First-principles data

With transition-state theory on r2SCAN+rVV10, we obtain for the reaction [C8H17S]* + Hf(NMe2)4 → NMe2* + [C8H17S]Hf(NMe2)3 (Hf(NMe2)4 = tetrakis(dimethylamido)hafnium) at a full inhibitor layer of 1-octanethiol (bound by OctSH → C8H17S* + ½ H2; 5.7 per nm²), less one molecule per cell, on clean (0001) surface of ruthenium (in-plane cell area 1.57 nm², pressure of the gas 10 Pa) (remark: not checked against measurements; from a constrained structure, not a true saddle; the reference layer relaxed to a lower form; with estimated vibrations) a log10 of the first-order pre-exponential factor for reaction of the adsorbed species in s⁻¹ at 250 °C of 8.6 and a log10 of the first-order rate constant for reaction of the adsorbed species, in s⁻¹, at 250 °C of -33.1.
With r2SCAN+rVV10, we obtain for tricarbonyl(cycloheptatriene)molybdenum adsorbed on a full inhibitor layer of pyridine (bound by pyridine → C5H4N* + ½ H2; 4.5 per nm²), less one molecule per cell, on bare TiN(100) surface (cell footprint 1.78 nm²) (remark: its electronic state is in doubt) an interatomic distance of the closest molecule–inhibitor hydrogen–hydrogen pair of 2.11 Å, a Mo height of the precursor above the pristine layer's top heavy atom of 3.1 Å and a Bader charge of the adsorbate of -0.28 e.
With transition-state theory on HSE06-D3(BJ)//r2SCAN+rVV10, we obtain for the reaction O-H* + Ir(MeCp)(chd) → O-Ir(MeCp)(chd·H)* (Ir(MeCp)(chd) = (1,3-cyclohexadiene)(methylcyclopentadienyl)iridium) on methylated amorphous SiO₂ with 2.8 Si-CH₃/nm² and 1.4 OH/nm² (model of SiOCH) (in-plane cell area 1.45 nm², pressure of the gas 10 Pa) (remark: r2SCAN+rVV10 missed its lab check on sticking probabilities; one patch of a glass that a learned potential made; the product can fall back, so it assumes a further step that takes 1 s; the slab may have a lower form) a log₁₀ of the net reaction rate per surface site (s⁻¹) at 150 °C, side reactions ignored of -10.8, a log₁₀ of the net reaction rate per surface site (s⁻¹) at 250 °C, side reactions ignored of -11.4, a log₁₀ of the net reaction rate per surface site (s⁻¹) at 350 °C, side reactions ignored of -12.1 and a log₁₀ of the net reaction rate per surface site (s⁻¹) at 450 °C, side reactions ignored of -12.6.
Calculations on tricarbonyl(trimethylenemethane)ruthenium adsorbed on a full inhibitor layer of 1,2-ethanedithiol (bound by ethanedithiol + NH2* → C2H5S2* + NH3; 3.4 per nm²) on non-crystalline Si₃N₄ with 4.3 surface NH₂ and 4.3 surface NH per square nanometer (cell footprint 1.16 nm²) with ωB97M-V//r2SCAN+rVV10 (remark: not checked against measurements; one patch of a glass that a learned potential made; the reference layer relaxed to a lower form; the slab has a lower form) yield a molecular adsorption energy (negative if bound) of -0.61 eV.